## CdFeO₂ [P4/mmm, tetragonal]
DFT-PBE results
remark: doubtful: it includes the strain energy of another functional's geometry
formation energy per atom: -0.74 eV/atom

## B2 VMn
DFT-PBEsol results
elastic constant C44: 95.82 GPa
VRH Poisson's ratio: 0.290
isotropic aggregate V_P: 7.546 km/s
polycrystalline transverse sound velocity: 4.104 km/s
Debye temperature (elastic): 605.3 K

## GaSn [P6₃/mmc, hexagonal]
DFT-r2SCAN results
calculated electronic band gap: 0.00 eV

## AsPO₅ [Cc, monoclinic]
DFT-PBE results
formation energy per atom: -1.44 eV/atom

## TiMoS₄ [P2/m, monoclinic], biaxial ε_∥ = +2%, (001) plane
PBE+D3(BJ) results
maximum distance from Ti to its first-shell neighbors: 2.422 Å
out-of-plane strain ε_⊥ for the (001) orientation: -0.859 %

## WMoS3Se [P3m1]
DFT-HSE06 results
calculated electronic band gap: 1.20 eV

## SnSi2O6 [C2]
WC results
average electron effective mass: 0.54 m_e

## ordered Ta₁.₅Nb₁.₅CN₂ [Cm, monoclinic]
DFT-PBEsol results
minimum distance from C to its nearest neighbors: 2.170 Å
maximum distance from C to its first-shell neighbors: 2.219 Å